Computed values

At the r2SCAN+rVV10 shifted to the HSE06 gap level, HfCl₄ in P2/c shows an onset of direct absorption at 1 per μm of 5.35 eV, a computed onset above band gap of 0.15 eV, an onset of direct absorption at 10 per μm of 5.54 eV, a direct absorption at 589 nm of 0.00 per μm and an efficiency of an ideal solar cell 0.5 μm thick by direct absorption of 0.0 %.

At the r2SCAN+rVV10 shifted to the HSE06 gap level, CsPrS₂ in R-3m (remark: 4f levels left out) shows an onset of direct absorption at 1 per μm of 3.40 eV, a computed onset above band gap of 0.39 eV, an onset of direct absorption at 10 per μm of 3.56 eV, a direct absorption at 589 nm of 0.00 per μm and an efficiency of an ideal solar cell 0.5 μm thick by direct absorption of 1.5 %.

According to r2SCAN+rVV10 shifted to the HSE06 gap, C₇H₄N₂O₂Se in P2₁ has an onset of direct absorption at 1 per μm of 2.80 eV, a computed onset above band gap of 0.11 eV, an onset of direct absorption at 10 per μm of 2.81 eV, a direct absorption at 589 nm of 0.00 per μm and an efficiency of an ideal solar cell 0.5 μm thick by direct absorption of 6.0 %.

According to r2SCAN shifted to the HSE06 gap, ZnAl₂Se₂S₂ in C2 has an onset of direct absorption at 1 per μm of 3.81 eV, a computed onset above band gap of 0.31 eV, an onset of direct absorption at 10 per μm of 4.52 eV, a direct absorption at 589 nm of 0.00 per μm and an efficiency of an ideal solar cell 0.5 μm thick by direct absorption of 0.4 %.

At the r2SCAN shifted to the HSE06 gap+SOC level, orthorhombic Bi₄Ti₃O₁₂ in Aea2 shows an onset of direct absorption at 1 per μm of 4.11 eV, a computed onset above band gap of 0.42 eV, an onset of direct absorption at 10 per μm of 4.38 eV, a direct absorption at 589 nm of 0.00 per μm and an efficiency of an ideal solar cell 0.5 μm thick by direct absorption of 0.0 %.

At the r2SCAN shifted to the HSE06 gap level, RaPdO₃ in P6₃/mmc shows an onset of direct absorption at 1 per μm of 3.78 eV, a computed onset above band gap of 0.73 eV, an onset of direct absorption at 10 per μm of 3.99 eV, a direct absorption at 589 nm of 0.00 per μm and an efficiency of an ideal solar cell 0.5 μm thick by direct absorption of 0.6 %.

According to r2SCAN+U shifted to the HSE06 gap, FeF2 in Pbca has an onset of direct absorption at 1 per μm of 4.35 eV, a computed onset above band gap of 0.63 eV, an onset of direct absorption at 10 per μm of 6.52 eV, a direct absorption at 589 nm of 0.00 per μm and an efficiency of an ideal solar cell 0.5 μm thick by direct absorption of 0.0 %.

According to r2SCAN shifted to the HSE06 gap, Y₂O₂(CN₂) in P6₃/mmc has an onset of direct absorption at 1 per μm of 5.91 eV, a computed onset above band gap of 0.72 eV, an onset of direct absorption at 10 per μm of 6.08 eV, a direct absorption at 589 nm of 0.00 per μm and an efficiency of an ideal solar cell 0.5 μm thick by direct absorption of 0.0 %.

According to r2SCAN shifted to the HSE06 gap, SrCF in C2/m has an onset of direct absorption at 1 per μm of 5.66 eV, a computed onset above band gap of 0.65 eV, an onset of direct absorption at 10 per μm of 5.75 eV, a direct absorption at 589 nm of 0.00 per μm and an efficiency of an ideal solar cell 0.5 μm thick by direct absorption of 0.0 %.

At the r2SCAN shifted to the HSE06 gap level, Sr₂InNbO₆ in P2₁/c shows an onset of direct absorption at 1 per μm of 5.48 eV, a computed onset above band gap of 0.20 eV, an onset of direct absorption at 10 per μm of 5.55 eV, a direct absorption at 589 nm of 0.00 per μm and an efficiency of an ideal solar cell 0.5 μm thick by direct absorption of 0.0 %.

At the r2SCAN shifted to the HSE06 gap level, Ca₃UO₆ in P2₁/c shows an onset of direct absorption at 1 per μm of 4.23 eV, a computed onset above band gap of 0.17 eV, an onset of direct absorption at 10 per μm of 5.28 eV, a direct absorption at 589 nm of 0.00 per μm and an efficiency of an ideal solar cell 0.5 μm thick by direct absorption of 0.0 %.

At the r2SCAN shifted to the HSE06 gap level, Cs₂NpO₂(SO₄)₂ in P2₁/c shows an onset of direct absorption at 1 per μm of 4.04 eV, a computed onset above band gap of 0.60 eV, an onset of direct absorption at 10 per μm of 4.26 eV, a direct absorption at 589 nm of 0.00 per μm and an efficiency of an ideal solar cell 0.5 μm thick by direct absorption of 0.5 %.

At the r2SCAN+U+rVV10 shifted to the HSE06 gap level, MnSnCl₄ in Pmn2₁ shows an onset of direct absorption at 1 per μm of 4.51 eV, a computed onset above band gap of 0.36 eV, an onset of direct absorption at 10 per μm of 4.67 eV, a direct absorption at 589 nm of 0.00 per μm and an efficiency of an ideal solar cell 0.5 μm thick by direct absorption of 0.0 %.

According to r2SCAN shifted to the HSE06 gap, Rb₃ZnH₅ in I4/mcm has an onset of direct absorption at 1 per μm of 4.40 eV, a computed onset above band gap of 0.08 eV, an onset of direct absorption at 10 per μm of 5.40 eV, a direct absorption at 589 nm of 0.00 per μm and an efficiency of an ideal solar cell 0.5 μm thick by direct absorption of 0.0 %.

At the r2SCAN+rVV10 shifted to the HSE06 gap level, C22H18N2O4 in P-1 shows an onset of direct absorption at 1 per μm of 3.72 eV, a computed onset above band gap of 0.23 eV, an onset of direct absorption at 10 per μm of 3.90 eV, a direct absorption at 589 nm of 0.00 per μm and an efficiency of an ideal solar cell 0.5 μm thick by direct absorption of 0.4 %.

At the r2SCAN+U shifted to the HSE06 gap level, TlCoF₄ in C2/c shows an onset of direct absorption at 1 per μm of 2.77 eV, a computed onset above band gap of 0.02 eV, an onset of direct absorption at 10 per μm of 2.87 eV, a direct absorption at 589 nm of 0.00 per μm and an efficiency of an ideal solar cell 0.5 μm thick by direct absorption of 7.5 %.